Computed values

crystal & system & method & remark & transition level above valence band of Ge (+2/+1) [eV] & transition level above valence band of Ge (+2/0) [eV] & transition level above valence band of Ge (+1/0) [eV] & transition level above valence band of Ge (0/-1) [eV] & transition level above valence band of Ge (0/-2) [eV] \\
\hline
an O vacancy near the interface of GeO2 on Ge(001) & 0.4 Å into the amorphous GeO2 from interface 1 & HSE & one site in one model; one charge is only metastable; this method missed its lab check & -0.17 & -0.30 & -0.42 & 1.01 & 0.78 \\